Simulation summary

According to r²SCAN, BaY2Ga6 [P6/mmm] has an electric field gradient (EFG) V$_{zz}$ at barium nuclei of 0.85 ×10²¹ V/m², a Ba quadrupolar asymmetry parameter η$_{Q}$ of 0.00, a magnitude of e²qQ/h at the Ba site of 4.87 MHz, a maximum barium nuclear quadrupole resonance (NQR) frequency of 2.44 MHz, an electric field gradient (EFG) V$_{zz}$ at yttrium nuclei of 1.56 ×10²¹ V/m² and an Y quadrupolar asymmetry parameter η$_{Q}$ of 0.00.
At the r2SCAN+rVV10 level, Zr$_{4}$BaS$_{8}$ [R$\bar{3}$m] shows an electric field gradient (EFG) V$_{zz}$ at barium nuclei of -9.36 ×10²¹ V/m², a Ba quadrupolar asymmetry parameter η$_{Q}$ of 0.00, a magnitude of e²qQ/h at the Ba site of 53.4 MHz and a maximum barium nuclear quadrupole resonance (NQR) frequency of 26.7 MHz.
According to r2SCAN+rVV10, La$_{8}$SiBi$_{3}$Te$_{4}$ [R$\bar{3}$m] has an electric field gradient (EFG) V$_{zz}$ at silicon nuclei of 0.33 ×10²¹ V/m², a Si quadrupolar asymmetry parameter η$_{Q}$ of 0.00, an electric field gradient (EFG) V$_{zz}$ at bismuth nuclei of 4.27 ×10²¹ V/m², a Bi quadrupolar asymmetry parameter η$_{Q}$ of 0.45, a magnitude of e²qQ/h at the Bi site of 43.6 MHz and a maximum bismuth nuclear quadrupole resonance (NQR) frequency of 7.14 MHz.
According to r²SCAN, ordered Cs$_{0.25}$Li$_{0.75}$Cl [Cmcm] has an electric field gradient (EFG) V$_{zz}$ at cesium nuclei of 5.91 ×10²¹ V/m², a Cs quadrupolar asymmetry parameter η$_{Q}$ of 0.04, a magnitude of e²qQ/h at the Cs site of 0.490 MHz and a maximum cesium nuclear quadrupole resonance (NQR) frequency of 0.105 MHz.